First-principles data

According to DFT-r2SCAN, a (10-10) film of Mn$_2$AlO$_6$ (about 8 Å thick (on the ordered crystal's own axes), with Fe for the outermost Mn) has an average DOS within approximately ±0.2 eV of the Fermi level of 0.434 states/eV per atom, a spin polarization near the Fermi level of 99.97 % and a largest local magnetic moment (spin contribution) of 2.657 μ_B.
At the DFT-HSE06 level, the (001) surface of TaPd3 (space group Pmmn) (4.8 Å film) (remark: doubtful) shows an average DOS within approximately ±0.2 eV of the Fermi level of 0.432 states/eV per atom.